cubic antiperovskite Sr3BiN / HSE06 + spin-orbit coupling / intrinsic σ/τ at 300 K: 1.8e-05 ×10¹⁸ per Ω m s / intrinsic σ/τ at 600 K: 0.013 ×10¹⁸ per Ω m s / intrinsic σ/τ at 900 K: 0.16 ×10¹⁸ per Ω m s
monoclinic BaCa4Te5 (C2/m) / HSE06 + spin-orbit coupling / intrinsic σ/τ at 900 K: 4.4e-05 ×10¹⁸ per Ω m s
orthorhombic Sr3Al2Si2 (Immm) / HSE06 + spin-orbit coupling / intrinsic σ/τ along the a axis at 300 K: 200 ×10¹⁸ per Ω m s / intrinsic σ/τ along the a axis at 600 K: 200 ×10¹⁸ per Ω m s / intrinsic σ/τ along the a axis at 900 K: 200 ×10¹⁸ per Ω m s / ratio of b-axis electrical conductivity to relaxation time at 300 K without doping: 160 ×10¹⁸ per Ω m s / ratio of b-axis electrical conductivity to relaxation time at 600 K without doping: 160 ×10¹⁸ per Ω m s / ratio of b-axis electrical conductivity to relaxation time at 900 K without doping: 160 ×10¹⁸ per Ω m s
monoclinic La3AgO6 (P2/m) / r2SCAN + spin-orbit coupling (remark: The undoped crystal's own electrons and holes change the coefficient by 10 μV/K or more up to 10¹⁸ per cm³ at 900 K, and the second set's often at heavier doping and lower temperature too. Those values hang on the gap, and on giving electrons and holes the same relaxation time. r2SCAN usually makes a gap too narrow. HSE06 gives these bands a gap of 2.47 eV) / intrinsic σ/τ at 900 K: 0.0017 ×10¹⁸ per Ω m s
monoclinic Re4Si7 (Cm) / r2SCAN + spin-orbit coupling (remark: The undoped crystal's own electrons and holes change the coefficient by 10 μV/K or more up to 10¹⁹ per cm³ at 300 K, up to 10²⁰ at 600 K and up to 10²⁰ at 900 K, and the second set's often at heavier doping and lower temperature too. Those values, of which some even have their sign reversed, hang on the overlap, and on giving electrons and holes the same relaxation time. HSE06 gives these bands a gap of 0.25 eV) / smallest principal value of intrinsic σ/τ at 300 K: 2.4 ×10¹⁸ per Ω m s / smallest principal value of intrinsic σ/τ at 600 K: 5.6 ×10¹⁸ per Ω m s / smallest principal value of intrinsic σ/τ at 900 K: 9.5 ×10¹⁸ per Ω m s
BaZnGe (P63/mmc) / HSE06 + spin-orbit coupling / intrinsic σ/τ at 300 K: 51 ×10¹⁸ per Ω m s / intrinsic σ/τ at 600 K: 53 ×10¹⁸ per Ω m s / intrinsic σ/τ at 900 K: 56 ×10¹⁸ per Ω m s
monoclinic Bi5CuS8 (C2) / r2SCAN + spin-orbit coupling (remark: The undoped crystal's own electrons and holes change the coefficient by 10 μV/K or more up to 10²⁰ per cm³ at 300 K, up to 10²⁰ at 600 K and up to 10²¹ at 900 K, and the second set's often at heavier doping and lower temperature too. Those values, of which some even have their sign reversed, hang on the overlap, and on giving electrons and holes the same relaxation time. r2SCAN can close a real gap. HSE06 gives these bands a gap of 0.32 eV) / intrinsic σ/τ at 300 K: 2.1 ×10¹⁸ per Ω m s / intrinsic σ/τ at 600 K: 4.9 ×10¹⁸ per Ω m s / intrinsic σ/τ at 900 K: 7.7 ×10¹⁸ per Ω m s
monoclinic Ba2TeSe5 (Cm) / r2SCAN + spin-orbit coupling (remark: The undoped crystal's own electrons and holes change the coefficient by 10 μV/K or more up to 10¹⁸ per cm³ at 600 K and up to 10¹⁹ at 900 K, and the second set's often at heavier doping and lower temperature too. Those values, of which some even have their sign reversed, hang on the gap, and on giving electrons and holes the same relaxation time. r2SCAN usually makes a gap too narrow. HSE06 gives these bands a gap of 0.99 eV) / intrinsic conductivity per unit relaxation time (σ/τ) along the best-conducting principal axis at T = 300 K: 3e-05 ×10¹⁸ per Ω m s / intrinsic conductivity per unit relaxation time (σ/τ) along the best-conducting principal axis at T = 600 K: 0.036 ×10¹⁸ per Ω m s / intrinsic conductivity per unit relaxation time (σ/τ) along the best-conducting principal axis at T = 900 K: 0.50 ×10¹⁸ per Ω m s / undoped σ/τ along the second-best conducting axis at 300 K: 2e-05 ×10¹⁸ per Ω m s / undoped σ/τ along the second-best conducting axis at 600 K: 0.029 ×10¹⁸ per Ω m s / undoped σ/τ along the second-best conducting axis at 900 K: 0.45 ×10¹⁸ per Ω m s
monoclinic BiSbTe3 (P2/m) / HSE06 + spin-orbit coupling / intrinsic conductivity per unit relaxation time (σ/τ) along the best-conducting principal axis at T = 300 K: 0.41 ×10¹⁸ per Ω m s / intrinsic conductivity per unit relaxation time (σ/τ) along the best-conducting principal axis at T = 600 K: 3.5 ×10¹⁸ per Ω m s / intrinsic conductivity per unit relaxation time (σ/τ) along the best-conducting principal axis at T = 900 K: 8.2 ×10¹⁸ per Ω m s / undoped σ/τ along the second-best conducting axis at 300 K: 0.37 ×10¹⁸ per Ω m s / undoped σ/τ along the second-best conducting axis at 600 K: 3.2 ×10¹⁸ per Ω m s / undoped σ/τ along the second-best conducting axis at 900 K: 7.7 ×10¹⁸ per Ω m s
YCuO3 (Pbcm) / r2SCAN + spin-orbit coupling (remark: The undoped crystal's own electrons and holes change the coefficient by 10 μV/K or more up to 10¹⁸ per cm³ at 900 K, and the second set's often at heavier doping and lower temperature too. Those values hang on the gap, and on giving electrons and holes the same relaxation time. r2SCAN usually makes a gap too narrow. HSE06 gives these bands a gap of 2.53 eV) / intrinsic σ/τ at 900 K: 0.0053 ×10¹⁸ per Ω m s
hexagonal ScCuGe (P-62m) / HSE06 + spin-orbit coupling / intrinsic σ/τ along the a axis at 300 K: 44 ×10¹⁸ per Ω m s / intrinsic σ/τ along the a axis at 600 K: 44 ×10¹⁸ per Ω m s / intrinsic σ/τ along the a axis at 900 K: 45 ×10¹⁸ per Ω m s / c-axis electrical conductivity per relaxation time σ/τ of the undoped material at 300 K: 120 ×10¹⁸ per Ω m s / c-axis electrical conductivity per relaxation time σ/τ of the undoped material at 600 K: 120 ×10¹⁸ per Ω m s / c-axis electrical conductivity per relaxation time σ/τ of the undoped material at 900 K: 120 ×10¹⁸ per Ω m s
orthorhombic CdGaON (Pca2_1) / HSE06 + spin-orbit coupling / intrinsic σ/τ along the a axis at 900 K: 0.00027 ×10¹⁸ per Ω m s / ratio of b-axis electrical conductivity to relaxation time at 900 K without doping: 0.00025 ×10¹⁸ per Ω m s / c-axis electrical conductivity per relaxation time σ/τ of the undoped material at 900 K: 0.00026 ×10¹⁸ per Ω m s